DFT results

Within DFT (PBEsol), the band of the bend of OH bonded to Si (the highest in wavenumber of 4 such; one mode per cell) at the reacting site after the step O-H* + Si(nPr)(OMe)3 → O-Si(nPr)(OMe)2* + MeOH on α-cristobalite SiO2(101) with a single-silanol density of 4.9 nm⁻² (computational cell 1.6 nm² in area) (remark: not checked against measurements; the product may have lower forms; rough, from few k-points) is found to have a per-cell infrared absorption intensity summed over x and y in the surface plane of 35 km/mol.